According to rVV10, orthorhombic NbMo4 in Fmmm has a DOS within ~0.4 eV of EF of 0.551 states/eV per atom. According to DFT (PBEsol), monoclinic MoAu5 in P2/m has a DOS within ~0.4 eV of EF of 0.838 states/eV per atom, a near-EF spin polarization of -0.51 %, a Γ-point frequency of the computational cell's topmost phonon branch of 176.3 cm⁻¹ and a largest atomic spin magnetic moment of 1.213 μB.